compound  space group  functional  result  experimental value
Tl4HfTe4  R-3, #148  r²SCAN+rVV10  theoretical density 8.53 g/cm³; decomposition energy ΔEd (compound minus competing phases) -7 meV atom⁻¹; E_coh 3.47 eV per atom  -
ZnSO4  I-4  r²SCAN+rVV10  formation energy from the elements -1.58 eV per atom  ZnSO4 (orthorhombic, Pnma): formation enthalpy -982.8 kJ/mol (298 K)